Within PBE, CSi3 [P-4m2] is found to have a volume of 15 Å³/atom.
InAlNSb [Pmm2] was studied in PBEsol, where its volume equals 20 Å³/atom.